clean monoclinic HfO2(001) slab, surface Hf atom (bonded to 6 O and H; 1.2 Å below the adsorbate-free surface's top heavy atom) beside intact adsorbed Si2H6, surface concentration Γ = 0.95 nm⁻² | PBEsol ΔSCF on r2SCAN+rVV10 geometries (remark: its lab check passed, but had no case like this; the surface is metastable, as it has a lower form; its calibration, in a metal, may not carry over; at best metastable, as a reacted form is lower; a bond of the surface opens; less sure for a transition metal in a compound) | Hf 4f7/2 BE (vs. E_vac of the adsorbate-free surface, one-point calibration to experiment) 21.76 eV